Simulation summary

With HSE06, we obtain for the AuInZr(10-10) surface [P-62m] (film thickness 6.2 Å) a work function of 3.98 eV.
Calculations on the CV3(100) surface [Pnma] (film thickness 8.2 Å) with SOGGA yield a work function of 3.64 eV.